Computed values

Formula  Space group  Theory  Theoretical band gap [eV]
magnesium aluminate  #160  HSE06  6.6
BaLa2ZnSe4S  I4/mcm  HSE06  1.9